Simulation summary

According to r²SCAN+rVV10, bis(ethylcyclopentadienyl)ruthenium adsorbed on a full inhibitor layer of butylsilane (bound by SiH3(nBu) → SiC4H11* + ½ H2; 5.6 per nm²), less one molecule per cell, on bare TiN(100) (1.78 nm² cell) has an interatomic distance of the closest molecule–inhibitor hydrogen–hydrogen pair of 2.23 angstrom, a h(Ru) of the precursor above the uppermost heavy atom of the unperturbed layer of 2.5 angstrom and a Bader net charge of the adsorbate of 0.00 e. At the r²SCAN+rVV10 level, isopropoxodimethylaluminium adsorbed on a full inhibitor layer of butanethiol (bound by BuSH → C4H9S* + ½ H2; 6.1 per nm²) on W(110) (clean surface) (1.48 nm² cell) shows an interatomic distance of the closest molecule–inhibitor hydrogen–hydrogen pair of 2.27 angstrom, a h(Al) of the precursor above the uppermost heavy atom of the unperturbed layer of 3.0 angstrom and a Bader net charge of the adsorbate of 0.00 e. At the r²SCAN+rVV10 level, tetrakis(dimethylamido)hafnium adsorbed on a full inhibitor layer of phenol (bound by phenol → C6H5O* + ½ H2; 2.5 per nm²) on Ru(0001) (clean surface) (1.57 nm² cell) shows an interatomic distance of the closest molecule–inhibitor hydrogen–hydrogen pair of 2.02 angstrom, a h(Hf) of the precursor above the uppermost heavy atom of the unperturbed layer of 4.1 angstrom and a Bader net charge of the adsorbate of 0.03 e. According to r²SCAN+rVV10, tetrakis(dimethylamido)hafnium adsorbed on a full inhibitor layer of pinacolborane (bound by HBpin + H* → BC6H12O2* + H2; 3.3 per nm²) on a-HfO<sub>2</sub> (6.7 OH/nm²) (1.19 nm² cell) (remark: one patch of a glass that a learned potential made) has an interatomic distance of the closest molecule–inhibitor hydrogen–hydrogen pair of 2.24 angstrom, a h(Hf) of the precursor above the uppermost heavy atom of the unperturbed layer of 2.0 angstrom and a Bader net charge of the adsorbate of 0.00 e.